{"compound": "gas-phase dissociative electron attachment e⁻ + TaEtCl4 → TaEtCl3⁻ + Cl", "method": "ωB97M-V//ωB97X-D3(BJ)", "remark": "not checked against measurements; a ground state's spin is unsure", "thermodynamic threshold energy at 0 K [eV]": 2.34}
{"compound": "the gas-phase dissociative ionization e⁻ + Hf(MeCp)2(OMe) → Hf(MeCp)2 + OCH3⁺ (rearranged) + 2 e⁻", "method": "ωB97M-V//ωB97X-D3(BJ)", "remark": "not checked against measurements; a ground state's spin is unsure", "thermodynamic threshold energy at 0 K [eV]": 12.30}
{"compound": "dissociative electron ionisation of an isolated TiCl2I molecule into TiClI⁺, atomic chlorine and 2 outgoing electrons", "method": "r²SCAN-D4//ωB97X-D3(BJ)", "remark": "not checked against measurements", "thermodynamic threshold energy at 0 K [eV]": 12.40}
{"compound": "dissociative electron capture by gaseous TeBr(NH2) to give Te(NH2) + Br⁻", "method": "PBE0-D3(BJ)//ωB97X-D3(BJ)", "remark": "not checked against measurements", "thermodynamic threshold energy at 0 K [eV]": -0.93}
{"compound": "the gas-phase dissociative electron attachment e⁻ + HfCl3(NMe2) → HfCl2(NMe2)⁻ + Cl", "method": "ωB97M-V//ωB97X-D3(BJ)", "remark": "not checked against measurements", "thermodynamic threshold energy at 0 K [eV]": 4.47}
{"compound": "gas-phase ion-pair formation e⁻ + YCl3(NCMe) → YCl2(NCMe)⁺ + Cl⁻ + e⁻", "system": "NCMe: acetonitrile", "method": "ωB97M-V//ωB97X-D3(BJ)", "remark": "not checked against measurements", "thermodynamic threshold energy at 0 K [eV]": 7.28}
{"compound": "gas-phase dissociative ionization e⁻ + InMe(PH3) → In(PH3) + CH3⁺ + 2 e⁻", "method": "ωB97M-V//ωB97X-D3(BJ)", "remark": "not checked against measurements", "thermodynamic threshold energy at 0 K [eV]": 12.07}
{"compound": "gas-phase dissociative electron attachment e⁻ + YCl2(NEtMe) → YCl2⁻ + NEtMe", "method": "ωB97M-V//ωB97X-D3(BJ)", "remark": "not checked against measurements", "thermodynamic threshold energy at 0 K [eV]": 2.21}